compound; system; functional; remark; result
N vacancy near the interface of SiO2 on Si3N4 (model 2); 0.0 Å into the amorphous Si3N4 from interface 1; HISS; "one site in one model; a metastable level in HSE06; the glass itself may hold the carrier; the defect moves or rebonds away from this site; its rebonding leaves an atom further out short of a bond; the same calculation in HSE06 missed its lab check"; Fermi level above the amorphous Si3N4 VBM at which charge states +2 and +1 have equal formation energy 0.77 eV
V_N defect in the interface region of a-Al2O3 on a-Si3N4; 1.8 Å into the amorphous Si3N4 from interface 2, at a site bonded to 3 Si; hybrid DFT (HSE06); "one site in one model; a metastable level; the glass itself may hold the carrier; this method missed its lab check"; "Fermi level above the amorphous Si3N4 VBM at which charge states +2 and +1 have equal formation energy 0.49 eV; CTL (+2/+1) depth below the a-Si3N4 CBM 3.95 eV; Fermi level above the amorphous Al2O3 VBM at which charge states +2 and +1 have equal formation energy 2.63 eV; CTL (+2/+1) depth below the a-Al2O3 CBM 2.81 eV"